Calculated properties

| crystal | space group | functional | V/N [Å³ per atom] |
|---|---|---|---|
| Gd12Al16Hf3O48 | R-3 | DFT-r2SCAN | 11.8 |
| orthorhombic KMoO3 | Cmmm | DFT-r2SCAN | 13.2 |